Simulation summary

When (CH3)3CNH2 adsorbed on Ru(0001) precovered with 4.9 C2H5 per nm² (1.02 nm² cell) is calculated with optB88-vdW//rev-vdW-DF2 (remark: the same calculation in rev-vdW-DF2 missed its lab check on clean surfaces; the layer rearranges into a higher form than its reference, and a lower one may exist; the layer has a lower arrangement that the search missed; the search may have missed a lower arrangement of the layer), the adsorption energy (negative values indicate binding) is -0.75 eV and the shift in adsorption energy vs. the clean surface (positive if weaker) is 0.74 eV.